Simulation summary

Pt3W in I4/mmm, elements: metals / r²SCAN / lowest energy change on exchanging the positions of two dissimilar atoms: 0.33 eV
B2 cobalt aluminide in Pm-3m, elements: metals / r²SCAN / lowest energy change on exchanging the positions of two dissimilar atoms: 2.98 eV
NbKTe2 in P2_1/m / r2SCAN+rVV10 / lowest energy change on exchanging the positions of two dissimilar atoms: 2.35 eV
RhScGe in P-62m, elements: metals / r²SCAN / lowest energy change on exchanging the positions of two dissimilar atoms: 2.25 eV